DFT results

formula & case & method & remark & result \\
\hline
vacuum-separated ZrO2 (001) slab containing 5 cation planes and constructed from the non-centrosymmetric orthorhombic structure (space group Pca2_1) & polar axis c, bare, faces named by its polarization as cut & r2SCAN on r2SCAN+rVV10 geometries & not checked against measurements & energy of the crystal that it was cut from relative to the bulk monoclinic (P21/c) phase 50.0 meV per cation \\
a free-standing (111) film of 5 cation layers cut from polar orthorhombic (Pca21) HfO2 & polar axis c, bare & r2SCAN+rVV10 & not checked against measurements & energy of the crystal that it was cut from relative to the bulk monoclinic (P21/c) phase 44.8 meV per cation; vacuum level at the polarization's positive face minus that at its negative face -2.23 eV \\
isolated slab with 8 metal-atom layers built from bulk P42/nmc Hf0.5Zr0.5O2 in the (112) orientation & indexed on a 3.6 × 3.6 × 5.2 Å cell, Hf and Zr in alternate planes, with 2 H2O taken up on each face per 37 Å² cell & LDA on r2SCAN+rVV10 geometries & not checked against measurements & energy of the crystal that it was cut from relative to the bulk monoclinic (P21/c) phase 84.7 meV per cation \\